[PBE0-D3(BJ)/SMD//B3LYP-D4] Si(OH)₂F–OSi(OH)₃ + H2O (aqueous Si–O cleavage, SiO₂ cluster model), 3 further explicit waters, in pure water, an alternative to the lowest path found, associative path (remark: this method missed its lab check): Gibbs energy of activation at 25 °C taken as the largest increase from the reactants or any preceding minimum = 56.9 kJ/mol
[LC-ωPBE-D3(BJ)/SMD//B3LYP-D4] the aqueous cleavage of the W-O bond of WO2(OH)-OWO2OH (a cluster model of WO3) by NH2OH (by its O), 3 further explicit waters, etchant at 1 mol/L, a path on which the metal first binds the new group (remark: this method missed its lab check; rough, as its top isn't a saddle; B3LYP-D4 and ωB97M-V disagree, so the saddle may be misplaced; the metal has fewer neighbors than in many solids, so may react far more easily than its film; the metal may hold too few waters; ωB97M-V's barriers on metals are below measured ones; forms with a further bridge, which can be much lower, were left out): Gibbs energy of activation at 25 °C taken as the largest increase from the reactants or any preceding minimum = 67.6 kJ/mol, log10 k (Eyring, per bond, k in s⁻¹, 25 °C, 1 M etchant) = 1.0
[PBE0-D3(BJ)/SMD//B3LYP-D4] the aqueous cleavage of the Si-O bond of Si(OSiH3)2(OH)-OSiH3 (a cluster model of SiO2) by H2SO4, 3 further explicit waters, etchant at 1 mol/L, its parts already together, associative path (remark: this method missed its lab check): Gibbs energy of activation at 25 °C taken as the largest increase from the reactants or any preceding minimum = 71.6 kJ/mol, log10(k_Eyring/s⁻¹) per bond at 25 °C with 1 mol/L pre-associated etchant = 0.3
[PBE0-D3(BJ)/SMD//B3LYP-D4] the aqueous cleavage of the Ge-O bond of GeCl(OH)2-OGeH3 (a cluster model of GeO2) by acid hydrolysis with H3O⁺, 3 further explicit waters, etchant at 1 mol/L, an alternative to the lowest path found, associative path (remark: this method missed its lab check): Gibbs energy of activation at 25 °C taken as the largest increase from the reactants or any preceding minimum = 58.4 kJ/mol
[ωB97M-V/C-PCM//B3LYP-D4] the aqueous cleavage of the Si-N bond of Si(NH2)3-N(CH3)2 (a cluster model of SiCN) by acid hydrolysis with H3O⁺, 3 further explicit waters, etchant at 1 mol/L, associative path (remark: this method missed its lab check; probably overstates the barrier, as another protonated group would leave first; ωB97M-V's Si-N barriers are far below those from measured etch rates): Gibbs energy of activation at 25 °C taken as the largest increase from the reactants or any preceding minimum = 42.5 kJ/mol, log10 k (Eyring, per bond, k in s⁻¹, 25 °C, 1 M etchant) = 5.3
[DLPNO-CCSD(T)/CBS//B3LYP-D4 plus ωB97M-V/SMD solvation] reaction of Si(OH)₂F-OH with HF in water that breaks the Si-O bond, 3 further explicit waters, etchant at 1 mol/L, an alternative to the lowest path found, associative path (remark: this method missed its lab check): Gibbs energy of activation at 25 °C taken as the largest increase from the reactants or any preceding minimum = 52.9 kJ/mol
[ωB97M-V/SMD//B3LYP-D4] Si(OSiH₃)F₂-OSiH₃ + NH₄⁺/F⁻ (aqueous Si–O cleavage, SiO₂ cluster model), 3 further explicit waters, etchant at 1 mol/L, its parts already together, an alternative to the lowest path found, associative path (remark: this method missed its lab check): Gibbs energy of activation at 25 °C taken as the largest increase from the reactants or any preceding minimum = 54.2 kJ/mol
[ωB97M-V/SMD//B3LYP-D4] aqueous hydrolysis of the silicon–nitrogen bond by H2O in silicon nitride modeled as the Si(NH₂)₂F-NH₂ cluster, 3 further explicit waters, in pure water, associative path (remark: this method missed its lab check; ωB97M-V's Si-N barriers are far below those from measured etch rates): Gibbs energy of activation at 25 °C taken as the largest increase from the reactants or any preceding minimum = 67.4 kJ/mol, log10 of the Eyring rate constant per bond (s⁻¹) in pure water at 25 °C = 1.0
[ωB97M-V/C-PCM//B3LYP-D4] Si–O bond cleavage in Si(OSiH₃)₂(OCH₃)-OSiH₃ (a cluster model of SiO₂) by OH⁻ in aqueous solution, 3 further explicit waters, etchant at 1 mol/L, associative path (remark: this method missed its lab check): Gibbs energy of activation at 25 °C taken as the largest increase from the reactants or any preceding minimum = 51.2 kJ/mol, log10 k (Eyring, per bond, k in s⁻¹, 25 °C, 1 M etchant) = 3.8
[PBE0-D3(BJ)/SMD//B3LYP-D4] boron–fluorine bond rupture by water in [B(OH)F₂–F]⁻(aq), 3 further explicit waters, in pure water, dissociative path (remark: this method missed its lab check; rough, as its top isn't a saddle): Gibbs energy of activation at 25 °C taken as the largest increase from the reactants or any preceding minimum = 87.9 kJ/mol, log10 of the Eyring rate constant per bond (s⁻¹) in pure water at 25 °C = -2.6
[LC-ωPBE-D3(BJ)/SMD//B3LYP-D4] aqueous cleavage of the Si-Si bond of SiH-Si under the dimer of a nine-atom cage cut from Si(100) and capped with H (a cluster model of silicon) by F⁻, 3 further explicit waters, etchant at 1 mol/L, direct path with no adduct (remark: this method missed its lab check): Gibbs energy of activation at 25 °C taken as the largest increase from the reactants or any preceding minimum = 138.9 kJ/mol, log10 k (Eyring, per bond, k in s⁻¹, 25 °C, 1 M etchant) = -11.5
[ωB97M-V/SMD//B3LYP-D4] aqueous cleavage of the Si-Ge bond of Si(OSiH3)3-GeH3 (a cluster model of SiGe under its native oxide) by water, 3 further explicit waters, in pure water, an alternative to the lowest path found, direct path with no adduct (remark: this method missed its lab check; ωB97M-V's barriers for Ge and SiGe are far above those from measured etch rates): Gibbs energy of activation at 25 °C taken as the largest increase from the reactants or any preceding minimum = 95.3 kJ/mol
[PBE0-D3(BJ)/SMD//B3LYP-D4] breaking of the silicon–silicon bond in SiH₂(OH)-Si(SiH₃)(GeH₃)₂ (a molecular model of SiGe) by reaction with liquid water, 3 further explicit waters, in pure water, a second alternative to the lowest path found, associative path (remark: this method missed its lab check; the vibrations don't confirm a saddle): Gibbs energy of activation at 25 °C taken as the largest increase from the reactants or any preceding minimum = 82.0 kJ/mol
[ωB97M-V/C-PCM//B3LYP-D4] the aqueous cleavage of the Si-Si bond of Si(OH)3-SiH3 (a cluster model of silicon) by OH⁻ with N(CH3)4⁺, 3 further explicit waters, etchant at 1 mol/L, its parts already together, associative path (remark: this method missed its lab check): Gibbs energy of activation at 25 °C taken as the largest increase from the reactants or any preceding minimum = 54.0 kJ/mol, log10(k_Eyring/s⁻¹) per bond at 25 °C with 1 mol/L pre-associated etchant = 3.3
[ωB97M-V/C-PCM//B3LYP-D4] wet-chemical Si-Si bond oxidation by aqueous peracetic acid in a Si(SiH₃)(OH)₂-SiH₃ cluster representing silicon, 3 further explicit waters, etchant at 1 mol/L, multistep oxidation (remark: this method missed its lab check): Gibbs energy of activation at 25 °C taken as the largest increase from the reactants or any preceding minimum = 86.0 kJ/mol, log10 k (Eyring, per bond, k in s⁻¹, 25 °C, 1 M etchant) = -2.3
[PBE0-D3(BJ)/SMD//B3LYP-D4] aqueous cleavage of the Si-H bond of Si(OSiH3)3-H (a cluster model of silicon's native oxide) by HF with H3O⁺, 3 further explicit waters, etchant at 1 mol/L, its parts already together, associative path (remark: this method missed its lab check): Gibbs energy of activation at 25 °C taken as the largest increase from the reactants or any preceding minimum = 97.6 kJ/mol, log10(k_Eyring/s⁻¹) per bond at 25 °C with 1 mol/L pre-associated etchant = -4.3
[LC-ωPBE-D3(BJ)/SMD//B3LYP-D4] reaction of H₃PO₄ with Y(OH)₂(H₂O)–OY(OH)₂(H₂O) (model compound for Y₂O₃) that cleaves the Y–O linkage in aqueous solution, 3 further explicit waters, etchant at 1 mol/L, an alternative to the lowest path found, a path on which the metal first binds the new group (remark: this method missed its lab check; rough, as a constrained structure stands in for a saddle; the metal has fewer neighbors than in many solids, so may react far more easily than its film; the metal may hold too few waters; ωB97M-V's barriers on metals are below measured ones; forms with a further bridge, which can be much lower, were left out): Gibbs energy of activation at 25 °C taken as the largest increase from the reactants or any preceding minimum = 51.6 kJ/mol
[ωB97M-V/C-PCM//B3LYP-D4] reaction of H₃PO₄ with GaCl₂(H₂O)–AsH₂ (model compound for GaAs) that cleaves the Ga–As linkage in aqueous solution, 3 further explicit waters, etchant at 1 mol/L, an alternative to the lowest path found, a path on which the metal first binds the new group (remark: this method missed its lab check; the metal has fewer neighbors than in many solids, so may react far more easily than its film; the metal may hold too few waters; ωB97M-V's barriers on metals are below measured ones): Gibbs energy of activation at 25 °C taken as the largest increase from the reactants or any preceding minimum = 81.1 kJ/mol
[LC-ωPBE-D3(BJ)/SMD//B3LYP-D4] aqueous cleavage of the Si-N bond of Si(NHSiH3)2F-NHSiH3 (a cluster model of silicon nitride) by HO2⁻ (keeping its O-O bond), 3 further explicit waters, etchant at 1 mol/L, associative path (remark: this method missed its lab check; ωB97M-V's Si-N barriers are far below those from measured etch rates): Gibbs energy of activation at 25 °C taken as the largest increase from the reactants or any preceding minimum = 40.5 kJ/mol, log10 k (Eyring, per bond, k in s⁻¹, 25 °C, 1 M etchant) = 5.7
[r²SCAN-D4/SMD//B3LYP-D4] aqueous cleavage of the P-O bond of [PH(O)2-OPH(O)2]²⁻ by water, 3 further explicit waters, in pure water, associative path (remark: this method missed its lab check; continuum solvation is poor at so high a charge): Gibbs energy of activation at 25 °C taken as the largest increase from the reactants or any preceding minimum = 124.2 kJ/mol, log10 of the Eyring rate constant per bond (s⁻¹) in pure water at 25 °C = -9.0
[ωB97M-V/SMD//B3LYP-D4] aqueous cleavage of the B-N bond of B(OH)2-NHB(NH2)2 (a cluster model of boron nitride) by acid hydrolysis with H3O⁺, 3 further explicit waters, etchant at 1 mol/L, associative path (remark: this method missed its lab check): Gibbs energy of activation at 25 °C taken as the largest increase from the reactants or any preceding minimum = 43.9 kJ/mol, log10 k (Eyring, per bond, k in s⁻¹, 25 °C, 1 M etchant) = 5.1, log k2 (Eyring, per bond, k2 in M⁻¹ s⁻¹, 25 °C, infinite dilution) = 6.8
[ωB97M-V/SMD//B3LYP-D4] the aqueous cleavage of the Si-N bond of Si(OH)3-NHSiH3 (a cluster model of silicon nitride) by F⁻, 1 further explicit water, etchant at 1 mol/L, associative path (remark: this method missed its lab check; with so few waters the separated reactants lie too high, so the etchant seems too reactive; ωB97M-V's Si-N barriers are far below those from measured etch rates): Gibbs energy of activation at 25 °C taken as the largest increase from the reactants or any preceding minimum = 47.7 kJ/mol, log10 k (Eyring, per bond, k in s⁻¹, 25 °C, 1 M etchant) = 4.4, log k2 (Eyring, per bond, k2 in M⁻¹ s⁻¹, 25 °C, infinite dilution) = 6.9
[ωB97M-V/SMD//B3LYP-D4] solution-phase Si-Si bond oxidation of Si(OH)₂F-SiH₃ (Si cluster model, oxidizer: H₂O₂, solvent: water), 3 further explicit waters, etchant at 1 mol/L, multistep oxidation (remark: this method missed its lab check): Gibbs energy of activation at 25 °C taken as the largest increase from the reactants or any preceding minimum = 82.1 kJ/mol, log10 k (Eyring, per bond, k in s⁻¹, 25 °C, 1 M etchant) = -1.6, log k2 (Eyring, per bond, k2 in M⁻¹ s⁻¹, 25 °C, infinite dilution) = -1.6
[PBE0-D3(BJ)/SMD//B3LYP-D4] the aqueous oxidation of the Si-H bond of Si(SiH3)2F-H (a cluster model of silicon) by H2O2 with HF, 3 further explicit waters, etchant at 1 mol/L, its parts already together, an alternative to the lowest path found, multistep oxidation (remark: this method missed its lab check): Gibbs energy of activation at 25 °C taken as the largest increase from the reactants or any preceding minimum = 92.6 kJ/mol
[PBE0-D3(BJ)/SMD//B3LYP-D4] Si-O bond breaking by aqueous HF etchant in a Si(OH)₃-OB(OH)₂ cluster model of BSG (borosilicate glass), 3 further explicit waters, etchant at 1 mol/L, associative path (remark: this method missed its lab check): Gibbs energy of activation at 25 °C taken as the largest increase from the reactants or any preceding minimum = 61.0 kJ/mol, log10 k (Eyring, per bond, k in s⁻¹, 25 °C, 1 M etchant) = 2.1
[ωB97M-V/SMD//B3LYP-D4] aqueous-phase oxidation of Ge(SiH₃)(OH)₂-SiH₃ (a model cluster for SiGe) with Br₂ at the Ge-Si bond, 3 further explicit waters, etchant at 1 mol/L, one-step oxidation (remark: this method missed its lab check; ωB97M-V's barriers for Ge and SiGe are far above those from measured etch rates): Gibbs energy of activation at 25 °C taken as the largest increase from the reactants or any preceding minimum = 89.2 kJ/mol, log10 k (Eyring, per bond, k in s⁻¹, 25 °C, 1 M etchant) = -2.8, log k2 (Eyring, per bond, k2 in M⁻¹ s⁻¹, 25 °C, infinite dilution) = -2.8
[r²SCAN-D4/SMD//B3LYP-D4] cleavage of the Si–N bond of the silicon nitride cluster model Si(NHSiH₃)₃-NH₂ by HCl in aqueous solution, 3 further explicit waters, etchant at 1 mol/L, its parts already together, an alternative to the lowest path found, direct path with no adduct (remark: this method missed its lab check; ωB97M-V's Si-N barriers are far below those from measured etch rates): Gibbs energy of activation at 25 °C taken as the largest increase from the reactants or any preceding minimum = 66.0 kJ/mol
[LC-ωPBE-D3(BJ)/SMD//B3LYP-D4] aqueous-phase Si–C bond cleavage by H2O in Si(OH)₃-CH₂SiH₃ (SiC or SiCO cluster model), no further explicit waters, etchant at 1 mol/L, an alternative to the lowest path found, dissociative path (remark: this method missed its lab check): Gibbs energy of activation at 25 °C taken as the largest increase from the reactants or any preceding minimum = 216.7 kJ/mol
[r²SCAN-D4/SMD//B3LYP-D4] aqueous oxidation of the Ge-Ge bond of GeH(SiH3)2-GeH3 (a cluster model of SiGe) by peracetic acid, 3 further explicit waters, etchant at 1 mol/L, one-step oxidation (remark: this method missed its lab check; B3LYP-D4 and ωB97M-V disagree, so the saddle may be misplaced; ωB97M-V's barriers for Ge and SiGe are far above those from measured etch rates): Gibbs energy of activation at 25 °C taken as the largest increase from the reactants or any preceding minimum = 98.5 kJ/mol, log10 k (Eyring, per bond, k in s⁻¹, 25 °C, 1 M etchant) = -4.5
[ωB97M-V/C-PCM//B3LYP-D4] aqueous oxidation of the Si-As bond of SiH2(OH)-AsH2 (a cluster model of arsenic-doped silicon) by HO2⁻, 3 further explicit waters, etchant at 1 mol/L, multistep oxidation (remark: this method missed its lab check): Gibbs energy of activation at 25 °C taken as the largest increase from the reactants or any preceding minimum = 34.4 kJ/mol, log10 k (Eyring, per bond, k in s⁻¹, 25 °C, 1 M etchant) = 6.8
[ωB97M-V/C-PCM//B3LYP-D4] oxidation by aqueous peracetic acid (PAA) of the Ge–Ge bond in germanium modeled as a GeF₃–GeH₃ cluster, 3 further explicit waters, etchant at 1 mol/L, an alternative to the lowest path found, multistep oxidation (remark: this method missed its lab check; ωB97M-V's barriers for Ge and SiGe are far above those from measured etch rates): Gibbs energy of activation at 25 °C taken as the largest increase from the reactants or any preceding minimum = 81.6 kJ/mol
[DLPNO-CCSD(T)/CBS//B3LYP-D4 plus ωB97M-V/SMD solvation] OH⁻ attack on Si(SiH₃)₂(OH)-H (a cluster representing silicon) with Si–H cleavage in water, 3 further explicit waters, etchant at 1 mol/L, associative path (remark: this method missed its lab check): Gibbs energy of activation at 25 °C taken as the largest increase from the reactants or any preceding minimum = 67.4 kJ/mol, log10 k (Eyring, per bond, k in s⁻¹, 25 °C, 1 M etchant) = 1.0